Simulation summary

tetragonal Hf<sub>0.5</sub>Zr<sub>0.5</sub>O<sub>2</sub> (P42/nmc) with cation sites 12.5% occupied by Nb and 3.12% vacant as charge compensation (fully relaxed, single Zr<sub>14</sub>Hf<sub>13</sub>Nb<sub>4</sub>O<sub>64</sub> SQS) was studied in DFT-LDA (remark: the same calculation in r2SCAN+rVV10 missed its lab check; the tetragonal cell is distorted, and is tetragonal only on average), where its ΔE relative to the polar Pca2_1 phase equals 25.5 meV per formula unit.

A Mo interstitial (Mo<sub>i</sub>) in 4H-silicon carbide (ground-state configuration in each charge state) was studied in DD-r²SCAN (remark: not checked against measurements), where its charge-state transition level (+/0) referenced to the VBM equals 2.04 eV, its linear pressure coefficient of ε(+1/0) − E<sub>VBM</sub> equals -3 meV/GPa and its pressure derivative of the (+1/0) level depth below the conduction-band minimum equals 6 meV/GPa.

Within r²SCAN+rVV10//rev-vdW-DF2, AlH(CH<sub>3</sub>) on Al-terminated Al<sub>3</sub>Ti(110) (remark: the same calculation in rev-vdW-DF2 missed its lab check) is found to have a formation energy from bulk Al and gaseous CH<sub>4</sub> of -0.22 eV.

A C substitutional on N complexed with a H interstitial (C<sub>N</sub>–H<sub>i</sub>) in β-silicon nitride (charge -1, spin 1/2, on the N site with 3 Si at a mean 1.74 Å, about Cs symmetry, nucleus: Si with 4 N at 1.73 to 1.84 Å, with the most spin, mean of 2 alike) was studied in HSE06 hybrid DFT (remark: this charge is never the stable one; the isotropic part lacks core polarization), where its ²⁹Si a<sub>iso</sub> equals -50.5 MHz and its ²⁹Si anisotropic HFCC A<sub>aniso</sub> (A∥ = A<sub>iso</sub> + 2A_aniso) equals -20.6 MHz.

An O atom (bonded to 1 In and 3 Zn; 3.21 Å from the defect) at an O vacancy (charge 0; the missing O was bonded to 1 In, 1 Ga and 2 Zn; nearest metals Ga at 1.7 Å, In at 1.9 Å, Zn at 2.0 Å, Zn at 2.6 Å and Ga at 2.8 Å) in amorphous multicomponent oxide with In, Ga and Zn cations in a mole ratio of 2:1:3 was studied in LAK on r²SCAN geometries (remark: such values missed their lab check; a learned potential made the glass; it may ionize in a larger cell), where its C_Q(¹⁷O) equals -3.16 MHz.

Within r²SCAN with semicore states, an O atom (bonded to 2 In and 2 Zn at 1.94 to 2.30 Å) in amorphous oxide of In and Zn in the atomic ratio 1:1 (quenched sample no. 3, free of defects) (remark: such values missed their lab check; a learned potential made the glass) is found to have a C_Q(¹⁷O) of 2.51 MHz.

Within HSE06-D3(BJ) on r²SCAN+rVV10 geometries, a 5-layer stack of BN in Ab Ca Bc Cb Bc stacking (site order: bottom to top, uppercase = anion) (remark: not checked against measurements) is found to have a ΔV (top vacuum − bottom vacuum) of -232.1 mV and a P_2D (out of plane, positive upward) of -2.055 pC/m.

LaPdPb (No. 189) (after r2SCAN structural relaxation) was studied in HSE06 + Boltzmann transport with a constant mean free path (remark: not checked against measurements), where its transverse orbital magnetoresistance Δρ/ρ at Bλ = 100 T nm (averaged over three axes) equals 0.96 %, its transverse orbital magnetoresistance Δρ/ρ at Bλ = 1000 T nm (averaged over three axes) equals 50 %, its longitudinal orbital MR ratio [ρ(B) − ρ(0)]/ρ(0) at Bℓ = 100 T nm, three-axis mean equals 0.15 % and its longitudinal orbital MR ratio [ρ(B) − ρ(0)]/ρ(0) at Bℓ = 1000 T nm, three-axis mean equals 3.4 %.

Within one-shot HSE06 on r²SCAN+rVV10 orbitals and geometries, a Pca2_1 Hf<sub>0.5</sub>Zr<sub>0.5</sub>O<sub>2</sub> (011) slab in vacuum (4 cation layers) (P<sub>s</sub> along c, interleaved Hf and Zr atomic layers, each surface carrying 3 H<sub>2</sub>O and the positive one donating 1 H⁺ to the negative one, counts per 37 Å² cell) (remark: this method missed its lab check; sensitive to the arrangement of H; the k-mesh can miss a band edge) is found to have a bulk-referenced IP on the positive side of the polarization of 7.63 eV and an ionisation energy from the bulk band edge (polarisation's negative face) of 6.79 eV.

An O atom (bonded to 1 In, 2 Ga and 1 Zn; 3.55 Å from the defect) at an O vacancy (charge 0; the missing O was bonded to 2 In, 1 Ga and 1 Zn; nearest metals In at 1.9 Å, Zn at 2.0 Å, Ga at 2.0 Å, In at 2.1 Å and Zn at 3.3 Å) in amorphous InGaZnO4 was studied in LAK on r²SCAN geometries (remark: such values missed their lab check; a learned potential made the glass), where its C_Q(¹⁷O) equals -2.29 MHz.

Within r²SCAN on PBEsol geometries, substitutional Si (Rh site) at the 1/2⟨110⟩ dislocation of edge character in Rh (rhodium) (No. 225) (Burgers vector b = 1/2⟨110⟩, ξ = ⟨112⟩, glide on (111), linear defect density of 1 per 9.3 Å) (remark: this method missed its lab check in other metals) is found to have a defect–dislocation interaction energy, with attraction counted as positive of 0.60 eV.

Ir–CH<sub>2</sub>CHCCH<sub>2</sub> bond cleavage in adsorbed Ir(CH<sub>2</sub>CHCCH<sub>2</sub>), giving Ir* + CH<sub>2</sub>CHCCH<sub>2</sub>*, on Ir(211) was studied in rev-vdW-DF2 (remark: this method puts whole depositions too far uphill), where its energy of reaction with all species adsorbed separately equals 0.05 eV.